At the ωB97M-V//r2SCAN+rVV10 level, the etch step (*O)2SiF2 + HF(g) + NH3(g) → (*O)SiF3 + *OH + NH3(g) (HF breaking the Si-O back bond, with NH3 as the proton's relay) on hydroxylated α-quartz SiO2(0001) with 9.7 geminal silanols per nm² (1.44 nm² surface cell) (remark: r2SCAN+rVV10 missed its lab check on barriers; a barrierless path may exist; a higher saddle may lie on the way; the saddle covers only a later part of the step; the saddle covers only part of the step) shows a transition-state energy relative to the adsorbed products of 0.24 eV.
At the HISS + transition-state theory with a kT/h prefactor level, a near-interface Ga dangling bond with three N back-bonds at SiO2 on both polar faces of GaN (0.7 Å into the GaN from interface 1, the Ga face, (0001), of GaN against SiO2, total charge 0, reaction: among the atoms of Ga-H + H′2, a step that breaks Ga-O, Ga-H and H-H and forms Ga-H and H-H) (remark: one path at one site in one model; a more direct path may be much lower; not checked against measurements) shows a log₁₀ of the forward reaction rate (s⁻¹) including zero-point energy at 125 °C of 1.0 and a log₁₀ of the forward reaction rate (s⁻¹) including zero-point energy at 400 °C of 6.1.
According to optB88-vdW on rev-vdW-DF2 geometries, an ordered monolayer of C6H6O (R-OH → RO* + H*, R = phenyl, H* on a surface anion) on bare tetragonal SrTiO3(001), SrO-ended (molecular coverage 3.3 nm⁻², 1 per periodic cell) (remark: not checked against measurements) has a ΔE_rxn per molecule (vs uncoated surface + gas, negative if favourable) of -2.05 eV.
According to TASK, oxygen-vacancy–hydrogen complex near the interface of an amorphous La2O3 film on amorphous SiO2 (at a depth of 1.6 Å in amorphous SiO2 from interface 1) (remark: one site in one model; shallow levels aren't counted; the passivant doesn't stay bonded at the defect; the defect moves or rebonds away from this site; its depth differs with its charge) has a stable charge state at the VBM of amorphous La2O3 of 3 e and a thermodynamically stable charge state for EF at the a-La2O3 CBM of -1 e.
According to rev-vdW-DF2 on r2SCAN+rVV10 geometries, one Ar atom in amorphous ZrSiO4 (at one cell's bottleneck, in a ring of 3 Zr, 4 Si and 7 O atoms, centred 1.46 Å from the nearest atom of the undisturbed glass, closest contact Ar to O 2.47 Å) (remark: not checked against measurements; a learned potential made the glass; bonds of the glass change) has a gas permeation barrier, taken as the maximum insertion energy along the easiest path through the glass with respect to the free gas of 3.08 eV and a bottleneck energy of the easiest diffusion path through the glass, relative to the most stable site of 3.09 eV.
At the r2SCAN-D4/SMD//B3LYP-D4 level, the aqueous cleavage of the Si-Si bond of SiH3-SiH3 (a cluster model of silicon) by F⁻ (6 further explicit waters, etchant at 1 mol/L, associative path) (remark: this method missed its lab check; in ωB97M-V/SMD it lies below a neighboring minimum, so is no barrier from that side) shows a ΔG(TS4) vs. separated reactants (H transfer, 25 °C) of 77.0 kJ/mol.
At the RPBE//rev-vdW-DF2 level, Rh(CH2CHCHCH2)Cp adsorbed on Rh(211) precovered with 7.9 NH per nm² (surface cell area 1.78 nm²) (remark: the same calculation in rev-vdW-DF2 missed its lab check on clean surfaces) shows a formation energy (against Rh(CH2CHCHCH2)Cp(g)) of 0.31 eV.
According to HISS + one-dimensional multiphonon theory with HSE06 coupling, the (H_i + Ca_Al) complex in AlN (aluminum nitride) (net spin moment: 0 μB for charge 0, 1 μB for charge -1, metastable defect configuration for charge -1) (remark: one charge is never the lowest (negative U); one vibration describes it poorly; the carrier changes its orbital on the way; from an extrapolated curve; such values missed their lab check badly, and real capture can be far faster) has an electron-capture cross section of the 0 charge state at 300 K, direct multiphonon process of 8.7e-20 cm².
According to DD-RSH-CAM, Cr_i in fluorite CaF2 (remark: a lower state may be missing; a further charge may be stable; the carriers may be the host's own; a charge may not be stable; this method missed its lab check) has a highest stable charge state of 4 e.
According to HSE06-D3(BJ)//r2SCAN+rVV10, the reaction N2H4(g) → N2H3* + H* (dissociative adsorption; N2H3 goes to the Ga atom and H to the N atom) at two top atoms that face each other across a trough (bare Ga and bare N) on clean GaN(10-10) (1.32 nm² cell) (remark: not checked against measurements) has an adsorption energy before reaction (negative if bound) of -2.11 eV and a reaction energy ΔE, separated reactants → product of -2.59 eV.
At the PBEsol ΔSCF on HSE06 geometries level, an O atom (bonded to 3 Al at 1.73 to 2.00 Å; 2.4 Å from the defect's centre; 2.1 Å into the amorphous Al2O3 from the interface) at Zn on Al's site (charge -1; 0.2 Å into the amorphous InGaZn4O7 from the interface) in a stack of amorphous Al2O3 on amorphous InGaZn4O7 (remark: atoms' shifts narrowly missed their lab check; one small model of the interface) shows a ΔEB(O 1s) relative to the same atom in the defect-free system of -0.70 eV, an initial-state part of the defect-induced O 1s BE shift (same atom, with vs. without the defect) of -0.70 eV and a final-state contribution to the O 1s core-level shift relative to the same atom without the defect of 0.00 eV.
At the LAK on r2SCAN geometries level, an O atom (bonded to 1 In and 2 Ga; 2.88 Å from the defect) at an O vacancy (charge 0; the missing O was bonded to 2 Ga and 1 Zn; nearest metals Ga at 1.6 Å, Ga at 1.7 Å, Zn at 2.7 Å, Ga at 3.4 Å and Zn at 3.5 Å) in amorphous indium gallium zinc oxide with an atomic ratio of In:Ga:Zn = 2:3:1 (remark: such values missed their lab check; a learned potential made the glass) shows a C_Q(¹⁷O) of 3.38 MHz.
According to harmonic transition-state theory on optB88-vdW//rev-vdW-DF2, the SiH3N(CH3)2* → SiH2N(CH3)2* + H* step on Si-terminated CoSi2(111) at a CH2CHCH2 precoverage of 6.3 nm⁻² (surface cell area 1.12 nm²) (remark: the same calculation in rev-vdW-DF2 missed its lab check on clean surfaces' barriers; the surface itself rearranges; the search may have missed a lower arrangement of the layer; no saddle, and the path may rise further; may be too fast, as any rise to the separated fragments isn't counted) has a log10 k_fwd (s⁻¹) at 200 °C of -8.6, a log10 k_fwd (s⁻¹) at 300 °C of -5.2, a log10 k_fwd (s⁻¹) at 400 °C of -2.9 and a base-10 logarithm of the reaction probability per incident gas molecule at 300 °C, if not blocked by the layer of -16.9.
At the r2SCAN+rVV10 on rescaled rev-vdW-DF2 geometries level, Hf substituting for one Ti atom at a depth of 3.1 Å in Si/Ti-terminated TiSi(210) (cell axes ordered b < c < a) (remark: the same calculation in rev-vdW-DF2 missed its lab check on pure metals) shows a Hf_Ti defect formation energy with chemical potentials from solid Hf and solid Ti of -0.01 eV and a segregation energy relative to the equivalent site 5.1 Å below the surface (negative if this site is favored) of -0.09 eV.
At the LAK on r2SCAN geometries level, an O atom (bonded to 3 Ga; 2.23 Å from the defect) at an O vacancy (charge +2; the missing O was bonded to 3 Ga; nearest metals Ga at 2.2 Å, Ga at 2.5 Å, Ga at 2.5 Å, Ga at 3.0 Å and Ga at 3.6 Å) in amorphous-phase Ga2O3 (remark: such values missed their lab check; a learned potential made the glass) shows a C_Q(¹⁷O) of 6.34 MHz.
At the PBEsol level, In migration by the interstitial mechanism in wurtzite BeO (P63mc) (path: the lowest for long-range travel, charge +1) (remark: a rival form or path lies close; not checked against measurements) shows a migration volume ΔVm = ∂Em/∂P of 3.8 Å3, a biaxial strain sensitivity of the activation energy for migration, (001) plane, tension positive of -3 meV/%, a smallest signed change in migration barrier per unit tensile strain over all orientations, uniaxial stress along [100] of -10 meV/% and a (∂Em/∂ε)_max over orientations, uniaxial stress along [100], tension positive of 11 meV/%.
According to PBEsol, the band of the antisymmetric C-H stretch of CH3 bonded to N (the lower in wavenumber of 2 such; 5 modes per cell) at the reacting site after the step Si-H* + Hf(NEtMe)4 → Si-Hf(NEtMe)3* + HNEtMe on Si0.5Ge0.5(100)-(2×1):H (one H bonded to each dimer atom) (cell area 1.2 nm²) (remark: not checked against measurements; one random arrangement of the alloy; the product may have lower forms) has an infrared intensity I⊥ (per cell, field perpendicular to the surface plane) of 25 km/mol.
At the PBEsol level, amorphous Mo60Si15C25 (melt-quenched) (remark: some light atoms bonded to each other; a learned potential made the glass) shows a typical Si–Si nearest-neighbor distance of 2.69 Å, a typical distance from Si to its nearest C neighbor of 2.96 Å, a typical distance from Si to its nearest Mo neighbor of 2.46 Å, a typical C–C nearest-neighbor distance of 2.84 Å, a typical distance from C to its nearest Mo neighbor of 2.05 Å and a typical Mo–Mo nearest-neighbor distance of 2.69 Å.
At the r2SCAN level, the (Li_i + Cu_Zn) complex in ZnO (zinc oxide) (charge 0, Cs symmetry, local vibrational mode: the 6th highest of 7, mostly of atoms other than the defect's Li, in a phonon gap) shows a fraction of the mode's kinetic energy on an O atom 1.85 Å from the defect's Li (larger fraction of 2 such atoms) of 0.30, a fraction of the mode's kinetic energy on an O atom 1.85 Å from the defect's Li (smaller fraction of 2 such atoms) of 0.23, a mode KE fraction on one Zn at 2.43 Å from defect Li (higher of 2 values) of 0.12, a lower of the kinetic energy distribution (KED) fractions for the 2 zinc atoms 2.43 Å from the defect's lithium of 0.09, a fraction of the mode's kinetic energy localized on the defect's Li atom of 0.05 and a mode KE fraction on one nearby Zn of 0.03.
According to PBEsol, the band of the bend of IrH bonded to 9 Ir (the higher in wavenumber of 2 such; one mode per cell) at the reacting site before the step Br* + H* → HBr (earlier: HBr dissociates at a bond to H) on pristine Ir(111) (cell area 1.0 nm²) (remark: such values missed their lab check in r2SCAN+rVV10) has a harmonic frequency of 423 1/cm.
At the harmonic transition-state theory on RPBE//rev-vdW-DF2 level, the CHNH* → CNH* + H* step on Al-terminated D0₂₃-ZrAl3(110) (remark: a much lower path may exist) shows a log10 k_fwd (s⁻¹) at 200 °C of 0.2, a log10 k_fwd (s⁻¹) at 300 °C of 2.5, a log10 k_fwd (s⁻¹) at 400 °C of 4.2 and a log10 kb (s⁻¹ per site, unit coverages) at 300 °C of 9.1.
According to r2SCAN+rVV10 with HSE06 band edges, Y_Sb in BiSbTe3 (No. 10) (atomically ordered alloy) (remark: this method missed its lab check) has a single stable charge state of the dopant of 0.00 e.
According to PBEsol, Ni at the symmetric Σ9 (221)[1-10] tilt GB in Mo (bcc) (solute coverage of 1.12 nm⁻²) (remark: the same calculation in r2SCAN missed its lab check) has a lowest segregation energy E_seg,min with respect to the most stable solute site in bulk Mo (negative if bound) of -1.88 eV.
At the LC-ωPBE-D3(BJ)/SMD//B3LYP-D4 level, the formation of SiH3(CH3) and SiF(OH)2(ONH2) from NH2OH and SiF(OH)2(CH2SiH3) in aqueous solution (undissociated species, c = 1 mol/L, pure H2O as implicit solvent only) (remark: checked against only a few measurements) shows a free-energy change ΔG from reactants to products at 25 °C of -66.7 kJ/mol.
According to a mean-field microkinetic model on r2SCAN+rVV10//rev-vdW-DF2 (worse than guessing on published processes), thermal ALD of CuAl on Al/Cu-terminated η2-CuAl(001) (axes b < c < a) from Cu(hfac)(vtms), then AlH(CH3)2 (doses: 10 Pa for 2 s then 100 Pa for 10 s, with 5 s purges, hfac: hexafluoroacetylacetonate, vtms: vinyltrimethylsilane, SiC5H12) (remark: this model missed its lab check; the precursor already loosens a ligand as it lands; the model has no sink for the precursor's carbon, so any that stays limits growth; some by-products' volatility is assumed; saturation is unsure, as dense layers rebuild the surface; the cycles deposit an excess of the co-reactant's metal, off the film's composition, with solid Al2O3 favoured; the co-reactant alone keeps depositing its own metal) has a net areal density of Al atoms added per cycle at 400 °C of 920000 atoms/nm² and a net areal density of Cu atoms added per cycle at 400 °C of 0.35 atoms/nm².
According to HSE06, the (F_O + F_O) complex in ferroelectric orthorhombic HfO2 (charge -1, spin 1/2, on the O site with 3 Hf at a mean 2.10 Å and the O site with 4 Hf at a mean 2.18 Å, about C1 symmetry, nucleus: O with 3 Hf at 2.02 to 2.18 Å, 2.18 Å from the atom with the most spin) (remark: this charge is never the stable one; the electron may be partly the host's own) has a ¹⁷O A_iso of -13.2 MHz, a ¹⁷O anisotropic HFCC A_aniso (A∥ = A_iso + 2A_aniso) of -3.42 MHz, an oxygen-17 quadrupole coupling constant (QCC) of 1.94 MHz, a η_EFG of 0.42, an atomic spin population (Voronoi partitioning) of 0.051 electrons and a Ns↑ − Ns↓ in the atom's PAW sphere of 0.001 electrons.
At the HSE06 on r2SCAN geometries level, an In atom (neighbours O at 2.02, 2.11, 2.14 and 2.23 Å; nearest metal Ga at 2.95 Å; 2.4 Å from the defect) at an O vacancy (charge +2; the missing O was bonded to 2 In and 1 Ga; nearest metals Ga at 2.0 Å, In at 2.4 Å, In at 2.4 Å, Zn at 3.1 Å and Ga at 3.3 Å) in amorphous In-Ga-Zn oxide (In:Ga:Zn = 2:1:2) (remark: such values missed their lab check, which had only other elements; a learned potential made the glass) shows a nuclear quadrupole interaction constant C_Q(¹¹⁵In) of -327 MHz and a quadrupolar asymmetry of 0.46.
According to optB88-vdW//rev-vdW-DF2, the SiCl4* → SiCl3* + Cl* elementary reaction on Si-terminated IrSi ((011) facet, axes b < a < c) with an P precoverage of 10.2 per nm² (surface cell area 1.57 nm²) (remark: not checked against measurements; the surface itself rearranges; the layer rearranges into a higher form than its reference, and a lower one may exist; an adsorbed state may be short-lived) has a ΔE_rxn (species adsorbed separately) of 0.15 eV.
In experiments on Co (Fm-3m), the mean surface energy is 1.95 J/m² (solid at melting point). According to r2SCAN+rVV10 on rescaled PBEsol geometries, the (0001) surface of Co (No. 194) (no reconstruction) (remark: not checked against measurements) has a surface energy per unit area of 2.53 J m⁻².
At the rev-vdW-DF2//r2SCAN+rVV10 level, the reaction O-H* + InMe2(dmp) → O-InMe(dmp)* + CH4 (first ligand exchange; dmp = 3-dimethylaminopropyl) on amorphous InGaZnO4 surface with 6.9 OH groups per square nanometer (1.16 nm² supercell) (remark: not checked against measurements; one patch of a glass that a learned potential made) shows a reaction energy after byproduct desorption, relative to the separated reactants of -1.92 eV, a reaction energy ΔEr before product desorption, referenced to the separated reactants of -2.17 eV and a ΔE for desorption of the volatile product of 0.25 eV.
At the ωB97M-V//ωB97X-D3(BJ) level, the gas-phase dissociation GeH(NMe2)⁺ → GeH + NMe2⁺ (rearranged) (remark: not checked against measurements) shows an energy change on dissociation at 0 K of 0.69 eV.
According to r2SCAN ΔSCF on r2SCAN+rVV10 geometries, an N atom (in C8H24N4Ta; bonded to 2 C and Ta) of reacted Ta(NMe2)5 (split into C8H24N4Ta (on W) and C2H6N (on W)) on bare W(110) surface (areal coverage of 0.88 per square nanometer) (remark: not checked against measurements; other products may be lower) has an initial-state part of the N 1s shift (relative to N bonded to 2 C and Ta in gaseous Ta(NMe2)5, a mean over 5 such atoms, after adding the adsorbate-free surface's work function) of 1.70 eV.